DFT results

monoclinic HfO2 (P21/c), (C_{O} + F_{O}) complex / DFT (r2SCAN) (remark: C_O–F_O(+5) may not be converged) / Eb ((C_{O}–F_{O})^{5+} formed from C_{O}^{4+} + F_{O}^{1+}, > 0 is attractive) -0.89 eV